DFT results

| compound | system | theory | remark | result |
|---|---|---|---|---|
| (101) surface of α-cristobalite SiO2 with 4.9 Q³ silanols/nm² | band of the skeletal bend at C bonded to three C and O (mixed with the skeletal bend at Hf bonded to two Cl and three O; rock of CH3 bonded to C; one mode per cell) at the reacting site after the step O-HfCl3* + tBuOH → O-HfCl2(OtBu)* + HCl (earlier: HfCl4 binds at O-H and loses Cl as HCl), supercell cross-section 1.6 nm² | r2SCAN+rVV10 | not checked against measurements; the product may have lower forms | infrared intensity (per cell, field normal to the surface) 1.0 km/mol |
| Si(110) surface with all other sites capped by H | band of the Si-H stretch of SiH bonded to three Si (2 modes per cell) at the reacting site before the step Br* + H* → HBr(g) (at two bonded surface atoms (Ge-Br and Ge-H)), supercell cross-section 1.3 nm² | PBEsol | not checked against measurements; rough, from few k-points | infrared intensity (per cell, summed over both in-plane directions) 37 km/mol |
| β-Si3N4(0001) with NH2 and NH coverages of 6.0 and 6.0 nm⁻² | band of the wag of NH2 bonded to two Si (one mode per cell) at the reacting site after the step N-MoF5* + NH3 → N-MoF4(NH2)* + HF (earlier: MoF6 binds at N-H and loses F as HF; one surface proton had also moved), supercell cross-section 1.5 nm² | r2SCAN+rVV10 | not checked against measurements; the product may have lower forms | infrared intensity (per cell, field normal to the surface) 17 km/mol |